Q: What does ωB97X-D3(BJ) give for the gas-phase oxidative addition RuH2(PF3)3 + N2H4 → RuH2(NH2)2(PF3)3 (remark: a species has a lower, rearranged form; a species is a high-lying quintet, not what would really form)?
A: The Hirshfeld charge on the Ru in the product is 0.07 e.